Within rMS-RPBEl, Mg3ZnCd (Cm) (remark: doubtful: the cell and its end members may not have kept one structure) is found to have an E_mix (ref. Mg3Zn2 and Mg3Cd2, both Immm) of 7.739 meV per atom.